Simulation summary

We ran LAK on r2SCAN geometries on an O atom (bonded to 2 Ga and 1 Zn; 2.76 Å from the defect) at interstitial H (charge -1; as H on metal; nearest metals In at 1.8 Å, Ga at 3.0 Å, Ga at 3.0 Å, In at 3.0 Å and Zn at 3.1 Å) in a-InGaZnO4 (low density, 4.75 g/cc) (remark: such values missed their lab check; a learned potential made the glass; usually not the lowest form at this charge) and found that its ¹⁷O quadrupole coupling C_Q (eQV_zz/h) is 4.96 MHz. We ran r2SCAN ΔSCF on r2SCAN+rVV10 geometries on an N atom (in C2H8NSi; bonded to 2 C and Si; accepting an H bond from O) of the adsorbed product of the step O-SiH(NMe2)2* → O-SiH2(NMe2)* + MeN=CH2 (earlier: SiH(NMe2)3 binds at O-H and loses NMe2 as HNMe2) on amorphous SiO2 with 4.1 OH per nm² (coverage 0.69 per nm²) (remark: its lab check passed, but had no case like this; one small patch, and a learned potential made the glass; the surface is metastable, as it has a lower form; the product may have lower forms) and found that its N 1s BE (vs. E_vac of the adsorbate-free surface, one-point calibration to experiment) is 404.83 eV. We ran scalar-relativistic r2SCAN on the B–Kr pair (neutral atoms, isolated) (krypton projectile, boron target at rest, energies in the laboratory system, classical scattering by the repulsive branch of the lowest state identified) (remark: not checked against measurements) and found that its −(1/N)(dE/dx)_n at E = 875 eV is 447 eV Å², its −(1/N)(dE/dx)_n at E = 2626 eV is 698 eV Å², its −(1/N)(dE/dx)_n at E = 8752 eV is 1010 eV Å² and its −(1/N)(dE/dx)_n at E = 26256 eV is 1210 eV Å². We ran r2SCAN on an O atom (neighbours Zn at 2.01 Å (which has 4 O), Zn at 2.02 Å (4 O), Zn at 2.05 Å (4 O), Zn at 2.07 Å (4 O); 1.93 Å from the defect) at an O vacancy (charge +2; the missing O was bonded to 4 Zn; nearest metals Zn at 2.0 Å, Zn at 2.1 Å, Zn at 2.2 Å, Zn at 2.8 Å and Zn at 3.3 Å) in amorphous oxide with a metal composition of In:Ga:Zn = 1:1:4 (remark: not checked against measurements; a learned potential made the glass; without the cell's charged background, about 0.2 eV higher per unit of positive charge; with the core hole its sign may differ) and found that its O 1s binding energy shift in the initial-state approximation, relative to the O mean in the pristine film is 0.16 eV and its O 1s binding energy shift in the initial-state approximation, relative to the same atom without the defect is 0.56 eV.